Cr2WMoC4 [Pmm2], Ni substituting for Cr (site 2 of 2), 1 in 8 by r2SCAN meta-GGA -> average DOS within approximately ±0.4 eV of the Fermi level 0.335 states/eV per atom
mitrofanovite Pt3Te4 [R-3m, No. 166] by r2SCAN meta-GGA -> average DOS within approximately ±0.4 eV of the Fermi level 0.318 states/eV per atom